Computed values

Q: What does transition-state theory on r2SCAN+rVV10 give for the reaction [C2H3O2]* + MoCl5 → Cl* + [C2H3O2]MoCl4* at a full inhibitor layer of acetic acid (bound by AcOH → C2H3O2* + ½ H2; 6.8 per nm²) on pristine Co(0001) (A = 1.47 nm², P = 10 Pa) (remark: not checked against measurements; a chelated product may be lower; a product has no bond to the surface, and might desorb; an unconfirmed saddle; each molecule is taken to wait as the bound ion; with estimated vibrations)?
A: The log10 of the reverse rate constant in s⁻¹ (400 °C) is -1.2.

Task: estimate the r2SCAN + Landauer transport result for the fcc Ir Σ3(111)[1-10] symmetric tilt GB (coherent twin) with Si solute (substitutional at Ir site, 5.21 solute atoms/nm²) (remark: this method missed its lab check on pure metals' clean boundaries; may not be converged).
Answer: specific resistance added to the clean boundary's 0.391 fΩ m², specific resistance 0.489 fΩ m², mean electron reflection probability 48.1 % and Landauer conductance per area 0.9832 ×10¹⁵ S/m²

Q: What does r2SCAN give for an O atom (bonded to 3 In and 1 Zn; 3.20 Å from the defect) at interstitial H (charge -1; as H on metal; nearest metals Ga at 1.7 Å, In at 1.9 Å, In at 3.0 Å, Ga at 3.0 Å and In at 3.2 Å) in a-InGaZnO (In:Ga:Zn = 2:1:2) (remark: such values missed their lab check; a learned potential made the glass; usually not the lowest form at this charge)?
A: The quadrupole coupling C_Q of ¹⁷O is 1.90 MHz and the field-gradient asymmetry η is 0.17.

Task: estimate the LC-ωPBE-D3(BJ)/SMD//B3LYP-D4 result for H3O⁺-assisted Si–O bond cleavage by H3PO4 in the low-k organosilicate cluster model Si(CH3)(OH)2-OSiH3 in aqueous solution (1 M pre-complexed etchant, +3 explicit H2O, associative route) (remark: this method missed its lab check).
Answer: Gibbs energy of the reactant complex relative to the separated reactants (25 °C) 8.5 kJ/mol, Gibbs energy of the first transition state relative to the separated reactants (Si-O forms and H transfer, 25 °C) 72.6 kJ/mol, Gibbs energy of the intermediate relative to the separated reactants (adduct, 25 °C) 66.5 kJ/mol, Gibbs energy of the second transition state relative to the separated reactants (Si-O breaks and H transfer, 25 °C) 69.1 kJ/mol and Gibbs energy of the product complex relative to the separated reactants (25 °C) 29.7 kJ/mol

Q: What does r2SCAN + Landauer transport give for chlorine substituted for silicon at the (110) twin boundary in MnP-structured NiSi (solute coverage 2.94 atoms/nm²) (remark: this method missed its lab check on pure metals' clean boundaries)?
A: The specific resistance added to the clean boundary's is 0.77 fΩ m², the specific resistance is 1.94 fΩ m², the mean electron reflection probability is 54.0 % and the Landauer conductance per area is 0.2785 ×10¹⁵ S/m².

Q: What does HSE06 on r2SCAN geometries give for an In atom (neighbours O at 2.09, 2.13, 2.14, 2.20 and 2.27 Å; nearest metal Zn at 3.22 Å; 3.78 Å from the defect) at an O vacancy (charge +1; the missing O was bonded to 3 In and 1 Ga; nearest metals In at 2.4 Å, In at 2.4 Å, In at 2.6 Å, Ga at 2.9 Å and Zn at 3.1 Å) in a-InGaZnO (In:Ga:Zn = 1:2:1) (remark: not checked against measurements; a learned potential made the glass; it may ionize in a larger cell; this method's Ga and In couplings were 30 to 70% too small in two measured radicals; the isotropic part lacks core polarization; this form is never the stable one in HSE06)?
A: The isotropic ¹¹⁵In hyperfine coupling is 106 MHz, the principal ¹¹⁵In hyperfine value (smallest in size) is 105 MHz, the principal ¹¹⁵In hyperfine value (middle in size) is 106 MHz and the principal ¹¹⁵In hyperfine value (largest in size) is 107 MHz.

Task: estimate the HSE06 result for L10 TiGa in P4/mmm (remark: not checked against measurements).
Answer: ballistic conductance per area (across the (001) plane) 0.583 ×10¹⁵ S/m², ballistic conductance per area (across the (100) plane) 0.731 ×10¹⁵ S/m², ballistic conductance per area (across the (110) plane) 0.809 ×10¹⁵ S/m², ballistic conductance per area (across the (101) plane) 0.719 ×10¹⁵ S/m², ballistic conductance per area (across the (111) plane) 0.798 ×10¹⁵ S/m² and ballistic conductance per area (mean over all planes) 0.739 ×10¹⁵ S/m²

Q: What does r2SCAN+rVV10 give for the reaction O-[C3H9Si]* + Hf(NMe2)4 → O-Hf(NMe2)3* + [C3H9Si]NMe2 (Hf(NMe2)4 = tetrakis(dimethylamido)hafnium) at a full inhibitor layer of (dimethylamino)trimethylsilane (bound by SiMe3(NMe2) + H* → SiC3H9* + C2H7N; 3.4 per nm²), less one molecule per cell, on a-InGaZnO4 (6.9 OH/nm²) (1.16 nm² of surface per supercell) (remark: one patch of a glass that a learned potential made; the slab has a lower form)?
A: The Bader charge of the reacting O atom at the transition state is -1.41 e, the Bader charge of the reacting Si atom at the transition state is 3.01 e, the Bader charge of the reacting Hf atom at the transition state is 2.48 e and the Bader charge of the reacting N atom at the transition state is -1.42 e.

Q: What does r2SCAN+rVV10 give for the reaction GeH2(g) + H* → GeH3* (insertion in a surface bond) at a surface Ge atom on H/Ge(001)-(2×1) (slab model with a 2.56 nm² lateral cell)?
A: The length of the new Ge-Ge bond in the product is 2.41 Å and the length of the new Ge-H bond in the product is 1.53 Å.

Task: estimate the B2GP-PLYP-D3(BJ)//ωB97X-D3(BJ) result for the unimolecular gas-phase decomposition of RuO2(OH) to RuO2 + OH (remark: not checked against measurements).
Answer: bond dissociation energy at 0 K 3.33 eV

Q: What does ωB97M-V//ωB97X-D3(BJ) give for the gas-phase ion-pair formation e⁻ + MoCpCl(CO)3 → MoCpCl(CO)2⁻ + CO⁺ + e⁻ (remark: not checked against measurements)?
A: The thermochemical threshold energy at 0 K is 13.25 eV.

Q: What does PBEsol give for ZrO2 in the polar orthorhombic Pca2_1 structure with Y replacing 3.12% and Sc replacing 3.12% of the cations, charge-balanced by vacancies on 1.56% of the O sites (stress-free boundary conditions, one quasirandom Zr30YScO63 simulation cell, whole-cell polarization switching that swaps polar and spacer layers) (remark: not checked against measurements)?
A: The switching barrier is 35.4 meV per formula unit, the energy of the reversed state relative to the start, with the dopants left in place is 17.8 meV per formula unit and the spontaneous polarization (half the charge switched along c) is 49.1 μC/cm².

Q: What does HSE06 ΔSCF on r2SCAN+rVV10 geometries give for a Cl atom (in AlCl2; bonded to Al; one of 2 alike) of the adsorbed product of the step Si-H* + AlCl3 → Si-AlCl2* + HCl on H-terminated Si(100)-(2×1) (one H per dimer atom) (surface coverage 0.85 nm⁻²) (remark: its lab check passed, but had no case like this; the product may have lower forms)?
A: The core-level Cl 2p3/2 binding energy (from the vacuum level of the adsorbate-free surface, calibrated to one measured line) is 204.22 eV.

Q: What does PBEsol give for polar orthorhombic (Pca21) HfO2 ((101) film at +1% biaxial strain, lowest unconstrained path found for polarization reversal in 32 formula units) (remark: not checked against measurements)?
A: The switching barrier is 64.1 meV per formula unit.

Q: What does r2SCAN give for Ga0.75Sc0.25N (wurtzite), Gd content 4.17% of cation sites (fully relaxed, single Ga34Sc12Gd2N48 SQS, single domain) (remark: not checked against measurements)?
A: The elastic constant C11 is 283 GPa, the elastic constant C12 is 136 GPa, the elastic constant C13 is 117 GPa, the elastic constant C33 is 248 GPa and the elastic constant C44 is 77 GPa.

Task: estimate the transition-state theory on r2SCAN+rVV10 result for the reaction HfCpCl3 → Hf(C5H5)Cl2* + Cl* (HfCpCl3 = trichloro(cyclopentadienyl)hafnium) on bare Pt(111) (1.07 nm² cell, gas at 10 Pa) (remark: this method missed its lab check on sticking probabilities; its electronic state is in doubt).
Answer: log10 of the prefactor of the reaction from the adsorbed state in s⁻¹ (250 °C) 12.7 and log10 of the rate constant of the reaction from the adsorbed state in s⁻¹ (250 °C) 10.6

Task: estimate the optB88-vdW on rev-vdW-DF2 geometries result for an ordered monolayer of the alkyne C8H6 (R-C≡CH → RCC* + ½ H2, R = phenyl) on clean molybdenum (110) surface (remark: not checked against measurements; a small difference, which magnifies errors).
Answer: reaction energy per added molecule (on going from 3.58 to 4.09 per nm², negative if favourable) -3.4 eV and reaction energy per added molecule (on going from 4.09 to 4.77 per nm², negative if favourable) -3.3 eV

Q: What does rev-vdW-DF2//r2SCAN+rVV10 give for the reaction C5H5* + H* → CpH (ligand's removal by adsorbed hydrogen; following CpH → C5H5* + H*) on pristine W(110) surface (slab model with a 1.13 nm² lateral cell) (remark: not checked against measurements)?
A: The reaction energy (to the separated products) is 3.19 eV, the reaction energy (to the adsorbed products, before desorption) is 0.75 eV and the desorption energy of the gaseous product is 2.44 eV.

Q: What does PBE0-D3(BJ) give for the gas-phase reaction Fe(iPr-amd)3 + H2O → Fe(OH)(iPr-amd)2 + HiPr-amd (iPr-amd: N,N'-diisopropylacetamidinato) (remark: a ground state's spin is unsure)?
A: The magnitude of the transition state's imaginary frequency is 969 cm-1, the O-H distance in the transition state (breaking bond) is 1.216 Å, the Fe-N distance in the transition state (breaking bond) is 2.929 Å, the N-H distance in the transition state (forming bond) is 1.262 Å and the Fe-O distance in the transition state (forming bond) is 1.949 Å.

Q: What does r2SCAN give for a-Ga-Zn-O (Ga:Zn = 1:1) containing an H_i defect (mean across sites) (remark: a learned potential made the glass; not checked against measurements)?
A: The lowest single-hop barrier (charge +1, the proton moves to another O) is 0.70 eV.

Q: What does r2SCAN give for the Cd_Al defect in α-Al2O3 in R-3c (net magnetization 1 μB (q = 0), 0 μB (q = -1)) (remark: such values missed their lab check)?
A: The relaxation energy (charge 0, from the geometry of charge -1) is 0.69 eV, the Huang Rhys factor (charge 0, from the geometry of charge -1) is 12, the effective phonon energy (charge 0, along the 0/-1 configuration coordinate) is 33 meV, the relaxation energy (charge -1, from the geometry of charge 0) is 0.81 eV, the Huang Rhys factor (charge -1, from the geometry of charge 0) is 15 and the effective phonon energy (charge -1, along the 0/-1 configuration coordinate) is 36 meV.

Task: estimate the optB88-vdW//rev-vdW-DF2 result for Mo((CH3)3CNH)(NH)* → Mo(NH)* + (CH3)3CNH* on the Mo/N-terminated β-Mo2N(001) surface (remark: this method puts whole depositions too far uphill; the program warned about an electronic state).
Answer: reaction energy (each species adsorbed separately) 1.03 eV

Q: What does r2SCAN+rVV10 give for the reaction Ru(dmbd)(CO)3 → Ru(dmbd)(CO)2* + CO* (Ru(dmbd)(CO)3 = tricarbonyl(2,3-dimethylbutadiene)ruthenium) at a full inhibitor layer of trimethoxy(propyl)silane (bound by Si(nPr)(OMe)3 → SiC5H13O2* + CH3O*; 1.7 per nm²) on bare (100) face of TiN (1.78 nm² of surface per supercell) (remark: not checked against measurements; an unconfirmed saddle; its electronic state is in doubt)?
A: The activation barrier (from the adsorbed state) is 1.53 eV.

Task: estimate the LAK on r2SCAN geometries result for an O atom (bonded to 1 In and 2 Zn; 2.76 Å from the defect) at an O vacancy holding one H (charge -1; as H on metal; the missing O was bonded to 1 In, 2 Ga and 1 Zn; nearest metals Ga at 1.7 Å, Ga at 1.7 Å, Zn at 1.9 Å, In at 2.6 Å and Ga at 3.2 Å) in a-InGaZnO (In:Ga:Zn = 1:3:6) (remark: such values missed their lab check; a learned potential made the glass; metals trap two of the electrons, and in HSE06 such forms are almost never as stable as charge +1).
Answer: quadrupole coupling C_Q of ¹⁷O 5.35 MHz

Task: estimate the r2SCAN + SOC + Boltzmann transport with a constant mean free path result for Li3Tl in Fm-3m (r2SCAN lattice parameters and atomic positions) (remark: the same calculation in r2SCAN missed its lab check).
Answer: ordinary weak-field Hall coefficient at 295 K (negative if electron-like) 0.626 ×10⁻¹⁰ m³/C

Task: estimate the r2SCAN result for an O vacancy in amorphous In-Ga-Zn oxide (In:Ga:Zn = 3:1:1) (Fermi level at the conduction band minimum, against ½O2) (remark: a learned potential made the glass; not checked against measurements; some of its traps are shallow in r2SCAN, and may ionise in a larger cell).
Answer: standard deviation over sites of the formation energy (charge 0) 0.42 eV

Task: estimate the r2SCAN result for an O atom (neighbours Ga at 1.90 Å (which has 4 O), Ga at 2.01 Å (5 O), Ga at 2.08 Å (6 O), In at 2.25 Å (6 O); 3.87 Å from the defect) at interstitial H (charge -1; as H on metal; nearest metals In at 1.9 Å, In at 2.3 Å, In at 2.7 Å, In at 3.2 Å and Ga at 3.4 Å) in amorphous In-Ga oxide (In:Ga = 1:1) (remark: such values missed their lab check; a learned potential made the glass; usually not the lowest form at this charge; the sign means little, as η is near 1).
Answer: quadrupole coupling C_Q of ¹⁷O 2.78 MHz and field-gradient asymmetry η 0.93

Q: What does RPBE give for a 2-atom Sn cluster on Cu(111) (lowest form found, unreacted with the surface) (remark: the same calculation in r2SCAN+rVV10 missed its lab check)?
A: The binding energy per atom against isolated adatoms (positive if bound) is 0.17 eV, the energy to detach one atom as an isolated adatom is 0.33 eV and the binding energy per atom against free atoms (positive if bound) is 3.00 eV.

Task: estimate the RPBE result for interstitial C at the Σ5 (310)[001] symmetric tilt grain boundary in θ-CuAl2 (0.91 nm² per solute atom) (remark: not checked against measurements).
Answer: Rice-Wang change in the work of separation per solute atom (negative if embrittling) (solute left where the cleavage finds it) -0.24 eV

Task: estimate the PBE0-D3(BJ) result for gaseous TaF5(py) (py: pyridine).
Answer: dipole moment 7.25 D, HOMO energy -8.81 eV, calculated HOMO-LUMO gap 6.39 eV, zero-point energy 269.8 kJ/mol, standard entropy at 298 K 467 J/(mol K) and harmonic wavenumber of the strongest infrared band 635 cm-1

Task: estimate the transition-state theory on PBE0-D3(BJ)//ωB97M-V result for the gas-phase reaction Zr(MeCp)Et3 → Zr(MeCp)HEt2 + C2H4 (remark: not checked against measurements; the saddle lies below the separated products).
Answer: log10 of the high-pressure rate constant in s⁻¹ (200 °C) 0.4, log10 of the high-pressure rate constant in s⁻¹ (300 °C) 2.6 and log10 of the high-pressure rate constant in s⁻¹ (400 °C) 4.1

Q: What does rev-vdW-DF2 give for one Sr atom on free-standing monolayer 1H-TaS2 with one Ta vacancy (remark: not checked against measurements; the highest hop lies on one face, not in the crossing)?
A: The barrier to pass through the sheet from its deepest site is 1.17 eV.